First-principles data

crystal	symmetry	case	method	remark	isotropic ¹⁷⁷Hf hyperfine coupling a [MHz]	axial ¹⁷⁷Hf hyperfine coupling b (A∥ = a + 2b) [MHz]
polar orthorhombic hafnium dioxide	Pca2$_{1}$	substitutional tantalum impurity at the hafnium site (TaHf), charge 0, spin 1/2, about C1 symmetry, nucleus: Hf with 7 O at 2.04 to 2.23 Å, 3.5 Å from the atom with the most spin	PBEsol on HSE06 geometries	hardly checked against measurements for such a metal; the electron may be partly the host's own; the isotropic part lacks core polarization	9.96	0.30